According to DD-RSH-CAM, zirconium on the carbon site in zinc-blende SiC has a distance from the Zr atom to its nearest neighbour, Si (charge +4) of 2.37 Å, a displacement of the Zr atom from the lattice site (charge +4) of 1.08 Å, a distance from the Zr atom to its nearest neighbour, Si (charge +3) of 2.38 Å, a displacement of the Zr atom from the lattice site (charge +3) of 1.00 Å, a distance from the Zr atom to its nearest neighbour, C (charge +2) of 2.18 Å and a displacement of the Zr atom from the lattice site (charge +2) of 1.28 Å.